Computed values

1. Hg knock-out event in GaSb at −1% lattice strain: VASP (LDA) displacement threshold energy 6.71 eV, threshold electron energy Eth for atomic displacement 431 keV, Ea (return) 0.169 eV, relaxation volume of the pair -13.8 Å³
2. Sn knock-out event in GaAs at +1.5% lattice strain: VASP (LDA) displacement threshold energy 11.3 eV, Frenkel defect energy 5.34 eV, Ea (return) 0.457 eV, relaxation volume of the pair 1.79 Å³
3. Ge knocked out of SiC at −2% strain: VASP (LDA) displacement threshold energy 29.8 eV, threshold electron energy Eth for atomic displacement 616 keV, Frenkel defect energy 16.4 eV, Ea (return) 0.818 eV
4. knock-on displacement of germanium in germanium at a strain of +1%: VASP (LDA) displacement threshold energy 7.35 eV, Ea (return) 0.638 eV, relaxation volume of the pair -2.88 Å³
5. Cd knock-out event in GaAs at −2% lattice strain: VASP (LDA) displacement threshold energy 8.89 eV, threshold electron energy Eth for atomic displacement 341 keV, Frenkel defect energy 3.41 eV, Ea (return) 0.443 eV
6. Zn knocked out of GaN at +1.5% strain: VASP (LDA) displacement threshold energy 14.7 eV, threshold electron energy Eth for atomic displacement 332 keV, Ea (return) 0.559 eV, relaxation volume of the pair 12.8 Å³
7. Tl knock-out event in InP at −2.5% lattice strain: VASP (LDA) displacement threshold energy 11.5 eV, Ea (return) 0.444 eV, relaxation volume of the pair -16.0 Å³
8. Cd knocked out of GaP: VASP (LDA) displacement threshold energy 9.45 eV, threshold electron energy Eth for atomic displacement 358 keV, Frenkel defect energy 4.51 eV, Ea (return) 0.339 eV